In₄Co₂Zr₅ in Pbam
functional: DFT-r2SCAN
occupation n_5p per In atom: 2.3
In 5p-band center vs. E_F (occupied states): -2.82 eV

CuGe₁₂Si₁₆P₃ in P1
functional: DFT-r2SCAN
occupation n_3d per Cu atom: 9.7
band center ε_3d − E_VBM of occupied Cu states: -3.16 eV
occupation n_4s per Ge atom: 1.3
band center ε_4s − E_VBM of occupied Ge states: -9.57 eV
occupation n_4p per Ge atom: 2.7
band center ε_4p − E_VBM of occupied Ge states: -4.06 eV

GaIn₂Pt₉ in P4/mmm
functional: DFT-r2SCAN
occupation n_5d per Pt atom: 9.0
Pt 5d-band center vs. E_F (occupied states): -3.22 eV
occupation n_5s per In atom: 1.2
In 5s-band center vs. E_F (occupied states): -6.35 eV
occupation n_5p per In atom: 2.0
In 5p-band center vs. E_F (occupied states): -4.73 eV

Fe₁₆Ni₅Zn₃O₃₂ in P1
functional: r²SCAN+U
occupation n_2p per O atom: 5.2
band center ε_2p − E_VBM of occupied O states: -3.55 eV

Tl2PbMnBr6 in R-3
functional: r²SCAN+U+rVV10
occupation n_3d per Mn atom: 5.2
band center ε_3d − E_VBM of occupied Mn states: -3.33 eV
occupation n_4p per Br atom: 5.5
band center ε_4p − E_VBM of occupied Br states: -1.86 eV

HoTlRb₂F₆ in I4/m
functional: DFT-r2SCAN
occupation n_4p per Rb atom: 6.0
band center ε_4p − E_VBM of occupied Rb states: -8.92 eV
occupation n_6s per Tl atom: 1.9
band center ε_6s − E_VBM of occupied Tl states: -1.94 eV
occupation n_6p per Tl atom: 0.4
band center ε_6p − E_VBM of occupied Tl states: -3.10 eV

AuI in Cmme
functional: r²SCAN+rVV10
occupation n_5d per Au atom: 9.7
band center ε_5d − E_VBM of occupied Au states: -3.76 eV
occupation n_5p per I atom: 5.2
band center ε_5p − E_VBM of occupied I states: -3.11 eV

ZnBi₂Ba₃O₉ in P-3m1
functional: DFT-r2SCAN
occupation n_5p per Ba atom: 5.9
Ba 5p-band center vs. E_F (occupied states): -10.50 eV
occupation n_6s per Bi atom: 1.0
Bi 6s-band center vs. E_F (occupied states): -8.79 eV
occupation n_6p per Bi atom: 1.1
Bi 6p-band center vs. E_F (occupied states): -3.98 eV

Dy3CuSiS7 in P63
functional: DFT-r2SCAN
occupation n_5d per Dy atom: 1.8
occupation n_3d per Cu atom: 9.7
band center ε_3d − E_VBM of occupied Cu states: -1.81 eV
occupation n_3p per Si atom: 2.2
occupation n_3p per S atom: 4.7
band center ε_3p − E_VBM of occupied S states: -2.82 eV

Ti₂YBa₃O₈ in P-1
functional: r²SCAN+U
occupation n_2p per O atom: 5.0
band center ε_2p − E_VBM of occupied O states: -4.55 eV

IrNi₂Ca₂ in C2/c
functional: DFT-r2SCAN
occupation n_3d per Ni atom: 9.0
Ni 3d-band center vs. E_F (occupied states): -1.72 eV
occupation n_5d per Ir atom: 8.4
Ir 5d-band center vs. E_F (occupied states): -2.73 eV

Sn₃GaAu₄Ba₂ in P-4m2
functional: DFT-r2SCAN
occupation n_4p per Ga atom: 2.3
Ga 4p-band center vs. E_F (occupied states): -2.80 eV
occupation n_5s per Sn atom: 1.6
Sn 5s-band center vs. E_F (occupied states): -7.33 eV
occupation n_5p per Sn atom: 3.2
Sn 5p-band center vs. E_F (occupied states): -2.78 eV

Re₂K₃OBr₁₀ in I422
functional: r²SCAN+rVV10
occupation n_4p per Br atom: 5.4
band center ε_4p − E_VBM of occupied Br states: -2.65 eV

TiCu₂SrS₄ in I222
functional: DFT-r2SCAN
occupation n_3d per Cu atom: 9.7
band center ε_3d − E_VBM of occupied Cu states: -2.58 eV
occupation n_3d per Ti atom: 2.6
band center ε_3d − E_VBM of occupied Ti states: -3.65 eV
occupation n_3p per S atom: 4.9
band center ε_3p − E_VBM of occupied S states: -3.87 eV

ZnCeRbTe₃ in Cmcm
functional: r²SCAN+rVV10
occupation n_4p per Rb atom: 6.0
band center ε_4p − E_VBM of occupied Rb states: -11.65 eV
occupation n_5d per Ce atom: 1.9
occupation n_4f per Ce atom: 1.3
band center ε_4f − E_VBM of occupied Ce states: -0.18 eV
occupation n_3d per Zn atom: 10

DyCsGeI₆ in P312
functional: r²SCAN+rVV10
occupation n_5p per I atom: 5.3
band center ε_5p − E_VBM of occupied I states: -1.49 eV